Simulation summary

At the PET-OMAD-S (machine-learned potential) level, the (110) surface plane of Zn4Pt5Zr (P4/mmm) (slab thickness = 4.1 Å) shows a surface energy of 1.6 J/m2.